Q: What does r²SCAN give for Au2RhIn in P4mm?
A: The E_f is -0.15 eV atom⁻¹.

Task: estimate the r²SCAN result for tetragonal TaZr4N4 in I4/m.
Answer: E_f -1.66 eV atom⁻¹

Task: estimate the r²SCAN result for interstitial Cu in Ti4Ge3Si in P21/m.
Answer: Cu–host binding energy for a single guest atom -2.00 eV, relaxation volume of one Cu interstitial 14.8 Å^3 and change in total magnetic moment of the cell on adding one Cu atom 0.00 μB

Task: estimate the r²SCAN result for hexagonal Co2Pr2I in P63/mmc.
Answer: calculated density 6.81 g cm⁻³, energy above the convex hull of competing phases -74 meV atom⁻¹ and electronic DOS g(EF) 0.52 per eV per atom